Computed values

[r2SCAN meta-GGA] (001)-oriented monoclinic InVO4 surface in C2/m, against: SiC (remark: from the mean of two faces 0.8 eV apart): semilocal ionisation energy = 8.12 eV, semilocal electron affinity = 4.63 eV